First-principles data

- L10 AuCu (101) surface in #123, 19.9 Å film: WC WF 5.14 eV